Compound; Symmetry; Functional; Net moment [μB per atom]
CuLuTe2; P6_3mc, #186; DFT (r2SCAN); 0.00